First-principles data

a-SiO2 slab carrying 1.4 free OH per nm² of surface, etch step (*O)3Si(OH) + HF(g) → (*O)2SiF(OH) + *OH (HF breaking the Si-O back bond), at the Si atom initially coordinated to four O atoms at 1.62, 1.63, 1.65 and 1.66 Å, breaking the 1.66 Å bond, 1.45 nm² supercell by transition-state theory on RPBE//r²SCAN+rVV10 (remark: r2SCAN+rVV10 missed its lab check on barriers; one patch of a glass that a learned potential made; one site of one small amorphous model; the surface is metastable, as it has a lower form) → log₁₀ of the surface reaction rate constant k (s⁻¹) from the adsorbed state at 25 °C -3.6
TiN(111) surface with every next-layer N site occupied by NH, reaction N-H* + AlCl3 → N-AlCl2* + HCl (first ligand exchange), A = 0.93 nm² per surface cell by transition-state theory on rev-vdW-DF2//r²SCAN+rVV10 (remark: r2SCAN+rVV10 missed its lab check on barriers; the products lie above the transition state) → log10 k (s⁻¹) for barrier crossing from the adsorbed state, 100 °C 2.5, log10 k (s⁻¹) for barrier crossing from the adsorbed state, 200 °C 4.6, log10 k (s⁻¹) for barrier crossing from the adsorbed state, 300 °C 6.0, log10 k (s⁻¹) for barrier crossing from the adsorbed state, 400 °C 7.0
dimerized Si(100)-(2×1) with one terminal Si-F bond per dimer atom, etch step (*Si)SnF3 → *SiF + SnF2(g) (SnF2 leaving; once the site has reacted with 2 F2; Sn in place of the reacting Si atom), simulation cell of 1.18 nm² by transition-state theory on RPBE//r²SCAN+rVV10 (remark: r2SCAN+rVV10 missed its lab check on barriers) → base-10 logarithm of the rate constant k (s⁻¹) for crossing the activation barrier at 25 °C 7.9, base-10 logarithm of the rate constant k (s⁻¹) for crossing the activation barrier at 250 °C 10.0, base-10 logarithm of the rate constant k (s⁻¹) for crossing the activation barrier at 600 °C 11.1
β-phase Si3N4 (0001) surface functionalized with NH2 at 6.0 groups/nm² and NH at 6.0 groups/nm², etch step (*N)2(*NH)Si(OH) + H2O(g) + NH3(g) → (*N)(*NH)Si(OH)2 + *NH + NH3(g) (H2O breaking the Si-N back bond (to *N), with NH3 as the proton's relay), simulation cell of 1.50 nm² by transition-state theory on HSE06-D3(BJ)//r²SCAN+rVV10 (remark: r2SCAN+rVV10 missed its lab check on barriers) → log₁₀ of the surface reaction rate constant k (s⁻¹) from the adsorbed state at 25 °C -28.6, log₁₀ of the surface reaction rate constant k (s⁻¹) from the adsorbed state at 250 °C -11.4, log₁₀ of the surface reaction rate constant k (s⁻¹) from the adsorbed state at 600 °C -2.2
pristine bixbyite Y2O3(111), etch step *OH + *OH → *O + H2O(g) (H2O forming from OH and a neighbouring OH; once the site has reacted with 2 HBr), simulation cell of 1.94 nm² by transition-state theory on RPBE//r²SCAN+rVV10 (remark: not checked against measurements; the initial surface may have a lower form; the products lie above the transition state; the saddle may be that of another motion) → base-10 logarithm of the rate constant k (s⁻¹) for crossing the activation barrier at 25 °C -19.8, base-10 logarithm of the rate constant k (s⁻¹) for crossing the activation barrier at 250 °C -5.5, base-10 logarithm of the rate constant k (s⁻¹) for crossing the activation barrier at 600 °C 2.0
α-Al2O3(0001) hydroxylated to 15.3 bridging OH/nm², reaction O-ZrCl3* + H2O → O-ZrCl2(OH)* + HCl (co-reactant's ligand exchange; following O-H* + ZrCl4 → O-ZrCl3* + HCl; the grafted Zr is bonded to one O and two OH of the surface), in-plane supercell area of 1.37 nm² by transition-state theory on RPBE//r²SCAN+rVV10 (remark: r2SCAN+rVV10 missed its lab check on barriers; this method's largest rise lies between other states) → log10 k for the surface reaction of the adsorbed reactant (k in s⁻¹, 300 °C) 8.9, log10 k for the surface reaction of the adsorbed reactant (k in s⁻¹, 400 °C) 9.6
H-covered AlN(0001), reaction H* + H* → H2(g) (recombinative desorption) at two neighbouring top atoms (Al-H and Al-H), H on 75% of the outermost-layer atoms, 1.00 nm² cell by transition-state theory on RPBE//r²SCAN+rVV10 (remark: r2SCAN+rVV10 missed its lab check on barriers; a higher saddle may lie on the way; the products lie above the transition state) → base-10 logarithm of the rate constant in s⁻¹ for crossing the activation barrier at 1100 °C 5.7, base-10 logarithm of the rate constant in s⁻¹ for crossing the activation barrier at 1350 °C 6.9, base-10 logarithm of the rate constant in s⁻¹ for crossing the activation barrier at 1600 °C 7.8
hydroxylated rutile SnO2(110), with 4.7 terminal OH and 4.7 bridging OH per nm², reaction O-H* + ZnMe2 → O-ZnMe* + CH4 (first ligand exchange), 1.29 nm² cell by transition-state theory on HSE06-D3(BJ)//r²SCAN+rVV10 (remark: r2SCAN+rVV10 missed its lab check on barriers; sensitive to the slab's thickness) → log10 k (s⁻¹) for barrier crossing from the adsorbed state, 300 °C 9.8, log10 k (s⁻¹) for barrier crossing from the adsorbed state, 400 °C 10.2
2×1-reconstructed Ge(100) with each dimer atom terminated by one H, reaction Ge-H* + SiH2Cl2 → Ge-Cl* + SiH3Cl (ligand's swap with surface hydrogen), A = 1.28 nm² per surface cell by transition-state theory on HSE06-D3(BJ)//r²SCAN+rVV10 (remark: not checked against measurements) → log10 k (s⁻¹) for barrier crossing from the adsorbed state, 300 °C 0.8, log10 k (s⁻¹) for barrier crossing from the adsorbed state, 400 °C 2.5
otherwise uncovered (110) surface of InAs, reaction Cl* + H* → HCl(g) (recombinative desorption) at two top atoms that face each other across a trough (In-Cl and As-H), A = 1.57 nm² per surface cell by transition-state theory on rev-vdW-DF2//r²SCAN+rVV10 (remark: r2SCAN+rVV10 missed its lab check on barriers; the products lie above the transition state) → log₁₀ of the first-order rate constant for barrier crossing at 400 °C, in s⁻¹ 9.6, log₁₀ of the first-order rate constant for barrier crossing at 550 °C, in s⁻¹ 10.1, log₁₀ of the first-order rate constant for barrier crossing at 700 °C, in s⁻¹ 10.5
hydroxylated wurtzite ZnO(0001), OH_br density = 5.6 nm⁻² (br = bridging), reaction O-H* + Zn(iPr)2 → O-Zn(iPr)* + C3H8 (first ligand exchange), A = 1.08 nm² per surface cell by transition-state theory on HSE06-D3(BJ)//r²SCAN+rVV10 (remark: r2SCAN+rVV10 missed its lab check on barriers; a barrierless path may exist; a lower path may exist; the polar slab has an unscreened field) → log10 k (s⁻¹) for barrier crossing from the adsorbed state, 100 °C 6.5, log10 k (s⁻¹) for barrier crossing from the adsorbed state, 200 °C 7.8, log10 k (s⁻¹) for barrier crossing from the adsorbed state, 300 °C 8.7, log10 k (s⁻¹) for barrier crossing from the adsorbed state, 400 °C 9.3
hydroxylated ZrO2(-111) (monoclinic) with 2.3 terminal OH, 2.3 bridging OH and 2.3 H2O per square nanometre, reaction O-H* + AlMe2(OiPr) → O-AlMe(OiPr)* + CH4 (first ligand exchange), A = 1.33 nm² per surface cell by transition-state theory on rev-vdW-DF2//r²SCAN+rVV10 (remark: r2SCAN+rVV10 missed its lab check on barriers; other bonds change too) → log10 k (s⁻¹) for barrier crossing from the adsorbed state, 100 °C 6.2, log10 k (s⁻¹) for barrier crossing from the adsorbed state, 200 °C 7.6, log10 k (s⁻¹) for barrier crossing from the adsorbed state, 300 °C 8.6, log10 k (s⁻¹) for barrier crossing from the adsorbed state, 400 °C 9.2